Calculated properties

At the r²SCAN level, Rh₆IrZn (No. 12) shows a mean Bader basin volume V_Bader of Rh of 14.0 Å^3, a mean Bader basin volume V_Bader of Ir of 15.2 Å^3 and a mean Bader basin volume V_Bader of Zn of 10.4 Å^3.
According to r²SCAN, NiPd₂Pt (No. 12) has a mean Bader basin volume V_Bader of Ni of 10.7 Å^3, a mean Bader basin volume V_Bader of Pd of 14.5 Å^3 and a mean Bader basin volume V_Bader of Pt of 17.0 Å^3.
According to r²SCAN, Mg₂Ga₃Al₃ (No. 47) has a mean Bader basin volume V_Bader of Mg of 6.0 Å^3, a mean Bader basin volume V_Bader of Ga of 23.5 Å^3 and a mean Bader basin volume V_Bader of Al of 18.8 Å^3.
According to r²SCAN, WFeB (P-62m) has a mean Bader basin volume V_Bader of W of 12.9 Å^3, a mean Bader basin volume V_Bader of Fe of 9.5 Å^3 and a mean Bader basin volume V_Bader of B of 8.9 Å^3.